[r2SCAN meta-GGA] Ba3Zn5In2O11 (space group F-43m, no. 216): largest longitudinal piezoelectric stress constant = 0.46 C/m2, effective d33 along the optimum direction = 3.9 pC/N, maximum shear piezoelectric coefficient d = 6.7 pC/N, abs(dh) = 0.0 pC/N, max. longitudinal piezo voltage constant g = 29.3 mV m/N, maximum k_t² = 0.8 %
[r2SCAN meta-GGA] Cu2C5NH4SCl (space group Pc, no. 7): largest longitudinal piezoelectric stress constant = 0.33 C/m2, effective d33 along the optimum direction = 10.5 pC/N, maximum shear piezoelectric coefficient d = 10.8 pC/N, abs(dh) = 7.0 pC/N, max. longitudinal piezo voltage constant g = 169 mV m/N, maximum k_t² = 4.5 %